Simulation summary

Within r²SCAN, MgRa2F6 (I4/mmm) (constrained to the Ba2MgF6 lattice) is found to have a static εr of 9.0.
Lu4N2Te2Se (C2/m) was studied in r²SCAN, where its static εr equals 15.9.
Within r²SCAN, Hf2N2Se (P-3m1) is found to have a static εr of 23.5.
Within r²SCAN, InNa2KCl6 (R-3) is found to have a static εr of 5.7.
BiNa2CsBr6 (R3) was studied in GGA-PBEsol, where its static εr equals 8.5.
Within GGA-PBEsol, AgK3Rb2O2Te (Pmm2) is found to have a static εr of 7.7.
Within r2SCAN+D3(BJ), CdBa2H6 (Fm-3m) is found to have a static εr of 19.1.
GaNa4I5 (I4/m) was studied in r²SCAN, where its static εr equals 13.4.
Li3Cl2At (Imm2) (under biaxial strain of -2.4% in the (001) plane) was studied in r²SCAN, where its static εr equals 5.3.
Li3Na3TePo2 (Imm2) was studied in r²SCAN, where its static εr equals 8.6.
As measured, unstrained ZnS (phase not stated) has a static permittivity of 8 (impurity-activated phosphor, unexcited, approximate value). ZnS (zinc monosulfide) (P6_3mc) ((0001) biaxial strain, ε∥ = +3%, ε⊥ = 0) was studied in r²SCAN, where its static εr equals 9.4.
Na4KRb3S4 (I4mm) was studied in GGA-PBEsol, where its static εr equals 8.9.
Within r²SCAN, Sn2AlLiO6 (R3) is found to have a static εr of 11.2.
Within r²SCAN, TaCsOCl4 (C2) is found to have a static εr of 6.6.
Sr4SSe3 (Pmmm) was studied in r2SCAN+D3(BJ)-ATM, where its static εr equals 10.4.
TiHfGe2O8 (I-4) (external pressure of 4 GPa) was studied in r²SCAN, where its static εr equals 22.1.
Within r²SCAN, HgCd2MgS4 (I-42m) (under biaxial strain of +1% in the (001) plane) is found to have a static εr of 10.4.
Cu6AsN (Fm-3m) was studied in SOGGA11 (remark: doubtful), where its static εr equals 12.3.
ZnCsP (P6_3/mmc) was studied in GGA-PBEsol (remark: doubtful), where its static εr equals 13.8.
SrAlSnH (P3m1) was studied in GGA-PBEsol (remark: doubtful), where its static εr equals 21.1.
Within r²SCAN, PbCuAsO4 (P-1) is found to have a static εr of 12.9.
Within GGA-PBEsol, Nb2HfO7 (Pa-3) (external pressure of 4 GPa) is found to have a static εr of 11.6.
Within GGA-PBEsol, NaCuC2 (P4/mmm) (+1% biaxial strain in the (110) plane) (remark: doubtful) is found to have a static εr of 6.9.
ZnMgTe2 (Pmc2_1) (under biaxial strain of -2.4% in the (100) plane) was studied in r²SCAN, where its static εr equals 8.6.
Within GGA-PBEsol, HfPbO4 (I41/a) is found to have a static εr of 145.4.
Zn3LiKO4 (Cm) was studied in r²SCAN, where its static εr equals 10.3.
Within GGA-PBEsol, Al3PAs2 (Imm2) is found to have a static εr of 11.2.
ScAg2BO4 (I-4) ([100]–[001] shear strain: +1.2%) was studied in GGA-PBEsol, where its static εr equals 11.0.
Within r²SCAN, chalcopyrite BeSiAs2 (I-42d) is found to have a static εr of 10.6.
RhRb3H6 (Fm-3m) ([110] axis strained uniaxially by -0.8%) was studied in r²SCAN, where its static εr equals 7.4.
ZnSiAsP (I2_12_12_1) was studied in GGA-PBEsol (remark: doubtful), where its static εr equals 13.4.
Within GGA-PBEsol, ZrAg2Cl6 (R-3) is found to have a static εr of 11.4.